Calculated properties

formula  symmetry  case  method  remark  result
AlCl2I adsorbed on Al-terminated Ni2Al3(10-11)  -  -  optB88-vdW//rev-vdW-DF2  the same calculation in rev-vdW-DF2 missed its lab check on binding energies  harmonic free energy of adsorption at 10 Pa (200 °C) -1.47 eV; harmonic free energy of adsorption at 10 Pa (300 °C) -1.21 eV; harmonic free energy of adsorption at 10 Pa (400 °C) -0.95 eV
2H-MoTe2  P6_3/mmc, no. 194  substitutional fluorine on the tellurium site (FTe)  DD-RSH-CAM  -  distance from the F atom to its nearest neighbour, Mo (charge 0) 2.12 Å; displacement of the F atom from the lattice site (charge 0) 0.72 Å
reaction NiCp(NO)* → Ni(NO)* + (Cp)* on Al/Ni-terminated NiAl(110) precovered with 22.4 Ni per nm²  -  0.94 nm² cell  harmonic transition-state theory on r2SCAN+rVV10//rev-vdW-DF2  the same calculation in rev-vdW-DF2 missed its lab check on clean surfaces' barriers; the surface itself rearranges; may include the slab's own magnetism; the layer rearranges into a higher form than its reference, and a lower one may exist; an adsorbed state may be short-lived; only an estimate, as no saddle converged; may be too fast, as any rise to the separated fragments isn't counted  log10 of the forward rate constant in s⁻¹ (200 °C) 9.7; log10 of the forward rate constant in s⁻¹ (300 °C) 10.2; log10 of the forward rate constant in s⁻¹ (400 °C) 10.6
clean Ru(0001) surface  -  C atom (in C5H4; bonded to 2 C, and to 3 Ru of the surface) of the adsorbed product of the step C5H5* → C5H4* + H* (earlier: Cp is adsorbed alone), coverage 0.99 per nm²  RPBE ΔSCF on r2SCAN+rVV10 geometries  not checked against measurements; the product may have lower forms  core-level C 1s binding-energy shift (relative to C bonded to H and 2 C in gaseous CpH, C-C 1.35 to 1.46 Å, after adding the adsorbate-free surface's work function) -1.59 eV
amorphous In-Ga-Zn oxide (In:Ga:Zn = 1:3:2)  -  In atom (with a share of the trapped electrons; neighbours O at 2.19, 2.26, 2.28, 2.33 and 2.39 Å; nearest metal Zn at 2.76 Å; 1.8 Å from the defect) at an O vacancy (charge 0; the missing O was bonded to 1 In and 2 Zn; nearest metals Zn at 1.8 Å, In at 1.8 Å, Zn at 1.8 Å, In at 3.4 Å and In at 3.4 Å)  r2SCAN ΔSCF  not checked against measurements; a learned potential made the glass  core-level In 3d binding-energy shift (relative to its element's mean in the defect-free film) -0.35 eV
ZrO2:(Y,Mo) in the polar Pca2₁ phase, on 6.25% and 3.12% of cation sites respectively  -  stress-free, one quasi-random Zr29Y2MoO64 cell  DFT (LDA)  -  mean static permittivity (at fixed strain) 25.6; static permittivity along the long axis a (at fixed strain) 21.9; static permittivity along b (at fixed strain) 28.1; static permittivity along the polar axis c (at fixed strain) 26.9
monoclinic HfO2  P21/c  S on O's site next to a vacancy of O, charge +1, spin 1/2, on the O site with 3 Hf at a mean 2.08 Å and the O site with 3 Hf at a mean 2.08 Å, about C1 symmetry, nucleus: Hf with 7 O at 2.04 to 2.24 Å, 3.47 Å from the atom with the most spin  DD-PBE0 on HSE06 geometries  hardly checked against measurements for such a metal; the orbital term is left out, and may be large; the isotropic part lacks core polarization  isotropic ¹⁷⁷Hf hyperfine coupling a 13.1 MHz; axial ¹⁷⁷Hf hyperfine coupling b (A∥ = a + 2b) 0.46 MHz
clean Cu(111) surface  -  one impact of a neutral 25 eV Ar atom, incident along the normal, aimed at a point 0.1 Å from the highest Cu atom, on a line that passes 0.10 Å from Cu at the top and 1.36 Å from Cu 2.1 Å below the top, slab at 0 K, depths below the host's highest atom, negative above it  r2SCAN molecular dynamics  one trajectory, not a mean  gain in potential energy (at 513.7 fs) 5.54 eV
baddeleyite (ZrO2)  -  niobium–silicon complex (NbZr–SiZr), charge +1, C1 symmetry, local vibrational mode: the 2nd highest of 2, mainly a stretch of O-Si  DFT-r2SCAN  its lab check passed, but had no case like this  isotope shift of the harmonic wavenumber (³⁰Si in place of ²⁸Si at the defect's Si) -7.4 cm-1; isotope shift of the harmonic wavenumber (¹⁸O in place of ¹⁶O at an O 1.65 Å from the defect's Si) -28.8 cm-1
amorphous In-Zn-O with In:Zn = 1:3  -  O atom (neighbours Zn at 1.88 Å (which has 3 O), Zn at 1.95 Å (4 O), In at 2.10 Å (5 O)), defect-free, quenched sample 6, 1 eV broadening, energy scale calibrated to ZnO's measured peak  LAK with a full core hole on r2SCAN geometries  such values missed their lab check; a learned potential made the glass  onset of the O K-edge absorption (where the cross-section reaches 0.25 Mb) 531.29 eV; centroid of the O K-edge absorption (over 528 to 548 eV) 538.37 eV; peak energy of the O K-edge absorption (1st of 5 peaks) 533.5 eV; peak energy of the O K-edge absorption (2nd of 5 peaks) 534.9 eV; peak energy of the O K-edge absorption (3rd of 5 peaks) 537.0 eV; peak energy of the O K-edge absorption (4th of 5 peaks) 542.1 eV
BPSG with an atomic ratio B:P:Si = 3:2:14 (modeled as Si28B6P4O75)  -  reaction Si-O + H2S → Si-SH + H-O of one molecule with one Si-O bond, at one 1.61 Å bond picked as typical, with the attacked Si bonded to 4 O, and the leaving O to 2 Si at an angle of 150° to the bond  r2SCAN+rVV10  barely checked against measurements; the glass is a bond-switching model; probably about 0.2 eV too low, to judge by coupled cluster on molecules  transition-state energy (relative to the free gas and the empty glass) 2.19 eV; activation barrier (from the molecule's lowest state beside the bond) 2.54 eV
interstitially incorporated N2 molecule in amorphous gallium-zinc oxide (Ga:Zn molar ratio of 1:2)  -  at a site beside a void where it rests at charge 0 as an N2 molecule, with N bonded to Zn at 2.42 Å, and N bonded to no metal, Fermi level at the conduction band minimum, against N2 gas  DD-PBE0  a learned potential made the glass; not checked against measurements; without dispersion; one site in one model  formation energy (charge 0) 0.96 eV
thermal ALD of TiSi2 on Si-terminated C49-TiSi2(021) (axes a < c < b) from Ti(CH3CH(CH3)O)4, then SiHCl3, then H2  -  doses: 10 Pa for 2 s then 100 Pa for 10 s then 100 Pa for 10 s, with 5 s purges  a mean-field microkinetic model on r2SCAN+rVV10//rev-vdW-DF2 (worse than guessing on published processes)  this model missed its lab check; growth from the precursor alone may be false; the model has no sink for the precursor's carbon, so any that stays limits growth; some by-products' volatility is assumed; no growth of TiSi2, with solid SiO2 favoured; that may be false, as this functional puts deposition too far uphill  net Si growth per cycle (100 °C) 0.00 atoms/nm²; net Ti growth per cycle (100 °C) 0.00 atoms/nm²; net Si growth per cycle (300 °C) -0.0076 atoms/nm²; net Ti growth per cycle (300 °C) 0.00 atoms/nm²
bare (10-10) surface of AlN  -  ordered monolayer of the phosphonic acid C6H2F5O3P (R-PO(OH)2 → RPO3H* + H*, R = pentafluorophenyl, H* on a surface anion), 2.59 molecules per nm², 2 per cell  optB88-vdW on rev-vdW-DF2 geometries  this kind of calculation missed its lab check; such changes were mostly too negative; protons moved, so the layer isn't quite the equation's product  change in work function on coating (the step in the vacuum level, with no band bending) 2.18 eV
initially bare 4H-SiC(11-20) after adsorption of 14.9 F per nm²  -  removal of one surface atom as SiF3(g), 1.07 nm² cell  RPBE//r2SCAN+rVV10  not checked against measurements; a rebuilt layer, which a real surface needn't reach; an upper bound  removal energy (at the easiest site found, with any ligands taken from the surface) 2.20 eV
clean Ir(111) surface  -  band of the skeletal bend at CH bonded to two C and Pt (mixed with the skeletal bend at C bonded to three C; the higher in wavenumber of 2 such; one mode per cell) at the reacting site after the step Pt(MeCp)Me3 → Pt(MeCp)Me2* + Me*, 1.0 nm² cell  r2SCAN+rVV10  such values missed their lab check in r2SCAN+rVV10; other bonds also changed, which the equation doesn't show; the product may have lower forms  harmonic wavenumber 584 cm-1